Computed values

Crystal & Symmetry & System & Functional & Remark & Result \\
\hline
the aqueous cleavage of the Si-O bond of Si(OH)3-OH by water (helped by H3PO4) & - & 3 further explicit waters, etchant at 1 mol/L, associative path & PBE0-D3(BJ)/SMD//B3LYP-D4 & this method missed its lab check & Gibbs energy change ΔG for forming the prereaction complex from the separated reactants at 25 °C 6.1 kJ mol⁻¹ \\
clean anatase TiO2 (101) slab & - & ligand transfer O* + MoF6 → O-MoF5* + F*, which hands F to a top Ti atom (originally bonded to 5 O), cell area 1.55 nm² & transition-state theory on r2SCAN+rVV10 & not checked against measurements; a barrierless path may exist; a lower path may exist & log10 of the pseudo-first-order rate constant in s⁻¹ per free site, from the gas at 1 Torr and 150 °C 4.2; log10 of the pseudo-first-order rate constant in s⁻¹ per free site, from the gas at 1 Torr and 250 °C 3.6; log10 of the pseudo-first-order rate constant in s⁻¹ per free site, from the gas at 1 Torr and 350 °C 3.3; log10 of the rate coefficient in s⁻¹ for crossing the activation barrier from the adsorbed state, 150 °C 8.8; log10 of the rate coefficient in s⁻¹ for crossing the activation barrier from the adsorbed state, 250 °C 9.4; log10 of the rate coefficient in s⁻¹ for crossing the activation barrier from the adsorbed state, 350 °C 9.8 \\
bare (111)-oriented palladium surface & - & C atom (bonded to 3 H and N; one of 4 alike) of intact adsorbed SiMe2(NMe2)2, 0.95 nm⁻² coverage & r2SCAN on r2SCAN+rVV10 geometries & - & Bader effective charge of carbon in the ground state 0.28 e; C Bader charge (core-hole state, incl. hole charge) -0.81 e; Bader electron gain ΔN of the adsorbate in response to core ionization (overestimates the transferred charge) 0.46 \\
HCO on Si/Ti-terminated Ti5Si3(0001) & - & - & rev-vdW-DF2 & this method missed its lab check; the program warned about an electronic state & formation energy E_f with respect to gaseous CH4, H2O and H2 -0.67 eV \\
Ge(100)-p(2×2) (clean, buckled dimers) & - & surface Ge atom (bonded to 3 Ge, and to W of the adsorbate; 0.5 Å below the adsorbate-free surface's top heavy atom) beside intact adsorbed WF6, 0.78 nm⁻² coverage & r2SCAN ΔSCF on r2SCAN+rVV10 geometries & its lab check passed, but had no case like this; partly dissociated, with a bond stretched by over 18%; a 3p hole stands in for the 3d one & Ge 3d5/2 BE (vs. E_vac of the adsorbate-free surface, one-point calibration to experiment) 33.59 eV; XPS chemical shift of Ge 3d5/2 from the substrate component -0.21 eV; Ge 3d5/2 BE shift from the substrate line (initial-state part only) -0.21 eV; final-state contribution to the Ge 3d5/2 core-level shift relative to the substrate peak 0.00 eV \\
H3PO4-assisted hydrolysis of the Si–O bond in SiF3-OH in water & - & extra explicit waters: 3, etchant: 1 M, mechanism: associative & ωB97M-V/SMD//B3LYP-D4 & this method missed its lab check & ΔE_elec of TS4 (Si–O cleavage) vs. separated reactants -34.7 kJ mol⁻¹; electronic energy ΔE of the product complex referenced to the free reactants -43.2 kJ mol⁻¹ \\
V_O near the interfaces of a Hf0.5Zr0.5O2/SiO2 bilayer on Si(001) & - & at 0.9 Å from interface 2 into a-SiO2 (first a-SiO2/Hf0.5Zr0.5O2 interface), site bonded to 1 Si plus 1 Zr & hybrid DFT (HSE06) & one site in one model & net spin magnetic moment in charge state 0 0.00 Bohr magnetons; shortest Si-Zr distance across the vacancy in charge state 0 3.38 Å \\
amorphous phase of In-Ga-Zn-O with 1:1:4 cation stoichiometry & - & O atom (bonded to 1 In, 1 Ga and 2 Zn at 1.85 to 2.09 Å), undefected host, quenched structure no. 6 & HSE06 on r2SCAN geometries & such values missed their lab check; a learned potential made the glass & ¹⁷O QCC (C_Q) 2.42 MHz \\
amorphous phase of In-Ga-Zn-O with 1:3:6 cation stoichiometry & - & Ga atom (bonded to 6 O; to 5 O without the defect; 2.68 Å from the defect) at interstitial H (charge -1; as a hydroxyl; nearest metals Zn at 2.5 Å, Ga at 2.5 Å, Zn at 2.5 Å, Ga at 2.7 Å and Zn at 3.0 Å) & DFT (r2SCAN) & such values missed their lab check; a learned potential made the glass; metals trap two of the electrons, and in HSE06 such forms are almost never as stable as charge +1; includes a lasting rearrangement of the glass & ⁷¹Ga QCC (C_Q) -16.0 MHz; electric-field-gradient (EFG) asymmetry η 0.21 \\
the aqueous cleavage of the Si-H bond of Si(OSiH3)2(SiH3)-H (a cluster model of silicon's native oxide) by acid hydrolysis with H3O⁺ & - & 3 further explicit waters, etchant at 1 mol/L, direct path with no adduct & ωB97M-V/SMD//B3LYP-D4 & this method missed its lab check; probably too high, as the hydronium must stay beside the bond & gas-phase electronic term ΔE‡_gas of the Gibbs energy of activation at 25 °C 45.2 kJ mol⁻¹; contribution of implicit solvation to the free energy of activation at 25 °C 19.7 kJ mol⁻¹; vibrational zero-point term in the activation Gibbs energy at T = 25 °C -0.7 kJ mol⁻¹; thermal enthalpy term ΔH‡_therm of the Gibbs energy of activation at 25 °C -2.3 kJ mol⁻¹; ΔG‡ − ΔH‡ at 25 °C (entropic term, −TΔS‡) 60.8 kJ mol⁻¹ \\
V_O defect in amorphous In-Ga-Zn oxide, In/Ga/Zn = 10/1/1 & - & 177-atom model no. 1, E_F = E_CBM, chemical potential from ½O2 & DD-PBE0 & a learned potential made the glass; not checked against measurements & lowest defect formation energy over all sites, charge state +2 1.68 eV \\
aqueous hydrolysis of the Si–N bond in the silicon nitride cluster model Si(NH2)3–N(SiH3)2, assisted by acetic acid & - & extra explicit waters: 3, etchant: 1 M, mechanism: associative & PBE0-D3(BJ)/SMD//B3LYP-D4 & this method missed its lab check; no saddle was found, so a constrained structure stands in for it & G(TS1) − G(separated reactants) for Si–O formation at 25 °C 20.0 kJ mol⁻¹ \\
SiH2I2* → SiH2I* + I* on the Si-terminated tetragonal WSi2(112) surface with 4.0 N(CH3)2/nm² preadsorbed & - & A = 1.24 nm² & RPBE//rev-vdW-DF2 & the barrier may be too high, as the path starts above the reactants' lowest state; the saddle has no imaginary mode on a rigid slab; the layer rearranges into a higher form than its reference, and a lower one may exist & reverse reaction barrier with respect to separately adsorbed products 2.00 eV; transition-state energy relative to the gas-phase reactant 2.43 eV \\
Y2O3 & Ia-3 & bixbyite-type structure, in tension along [100], other stresses relaxed & DFT (r2SCAN) & past the first instability in r2SCAN & σ_true (tension, ε = 20%) 37.1 GPa; σ_true (tension, ε = 20.6%) 37.7 GPa; σ_true (tension, ε = 21.2%) 38.4 GPa; σ_true (tension, ε = 22.5%) 37.8 GPa; σ_true (tension, ε = 23.1%) 37.2 GPa; σ_true (tension, ε = 23.8%) 36.2 GPa \\
individual Br atom on a defect-free, free-standing trigonal prismatic (1H) WS2 monolayer & - & landing-site geometry & r2SCAN+rVV10 & within the noise & maximum guest harmonic frequency in the rigid-sheet approximation 94 cm⁻¹; harmonic frequency of the adsorbate's 2nd highest mode (frozen substrate) 24 cm⁻¹; harmonic wavenumber of the guest with the sheet held still, 3rd highest mode, negative if imaginary -18 cm⁻¹ \\
germanium monovacancy near the interface of SiO2 with the (001) face of germanium & - & Ge side of interface 1, 4.9 Å in, site bound to 4 Ge & hybrid DFT (HSE06) & one site in one model & net spin magnetic moment in charge state 0 0.00 Bohr magnetons; shortest Ge···Ge separation across the vacancy, charge state 0 3.08 Å \\